{"compound": "VGe₃", "space_group": "Pm3̄n", "system": "+1.6% [111] uniaxial strain", "method": "SCAN", "remark": "doubtful", "volume per atom [Å3/atom]": 16}